Computed values

Compound	Symmetry	Case	Functional	Calculated minimum direct band gap [eV]
hexagonal LaH3O3	P6_3/m, #176	(0001) face, 9.5 Å film	r2SCAN+D3(BJ)+SOC	4.671
Li2TaO3	C2/m, #12	-	HSE	2.074